DFT results

Crystal & Space group & Method & B0 [GPa] \\
\hline
Cd2P2O7 & P-1, triclinic & r2SCAN & 71 \\